* intermetallic Ni3AgCu4In4 (P3m1): DFT (PBEsol) formation energy 0.03 eV/atom
* ZnPbSeTe (P3m1): DFT (LDA) volume 31.1 Å3/atom
* δ-WN (P-6m2): OFR2 density of states within about 0.2 eV of the Fermi energy 0.511 states/eV per atom, average Fermi velocity 7.084 10⁵ m/s
* Hf3Si5C8 (P3m1): PET-OMAD-S (machine-learned potential) lowest zone-center optical phonon frequency (negative if imaginary) 20.86 cm⁻¹
* intermetallic Ti2FeIr (P4/mmm): DFT (PBEsol) volume 13.6 Å3/atom
* Sc2LiAgS4 (scandium lithium silver sulfide) (Ima2), using the Sc2LiAgSe4 cell parameters: r2SCANh computed bandgap energy 2.02 eV
* KTlZn2P2 (potassium thallium zinc phosphide) (P-3m1): DFT (LDA) average electron effective mass 0.30 m₀
* Sn3S2Te4 (P3m1): HSE06+D3(BJ) (remark: doubtful: it includes the strain energy of another functional's geometry) formation energy -0.20 eV/atom
* BaFeO2H (P4/mmm), spins up-up-down: DFT (r2SCAN) density of states within about 0.4 eV of the Fermi energy 0.276 states/eV per atom, spin polarization near EF -15.50 %, maximum local spin moment 3.655 μ_B
* intermetallic Zr3TaMn8 (R3m), spin-unpolarized: DFT (PBEsol) density of states within about 0.4 eV of the Fermi energy 1.494 states/eV per atom, energy relative to the FM-initialized state 23.75 meV per Mn atom
* InYAl2N4 (P3m1), -1.5% biaxial strain in the (0001) plane: PET-OMat-S (machine-learned potential) volume 13.5 Å3/atom
* CdZn4S2Se3 (R3m): DFT (PBEsol) average electron effective mass 0.11 m₀
* In4Al3N7 (indium aluminum nitride) (R3m), using the Sc4Al3N7 cell parameters: DFT (r2SCAN) average electron effective mass 0.24 m₀
* La3CuN3 (lanthanum copper nitride) (P4/mmm): hybrid DFT (HSE06) volume 17.6 Å3/atom
* Na2O (sodium oxide) (Fd-3m), under biaxial strain of -2% in the (111) plane: PET-OMAD-S+D3(BJ) (machine-learned potential) elastic strain energy 2.256 meV/atom, average in-plane normal stress (+ tensile, − compressive) -0.427 GPa
* intermetallic Sc2Ni11AuIn2 (I4/mmm): DFT (r2SCAN) computed bandgap energy 0.00 eV